DFT results

According to PBE0-D3(BJ)//ωB97X-D3(BJ), the electron-induced ion-pair dissociation of gaseous Al(SiH₃)Cl₂ into SiH₃⁺ and AlCl₂⁻ (remark: not checked against measurements) has an E_th (thermochemical, 0 K) of 8.91 eV.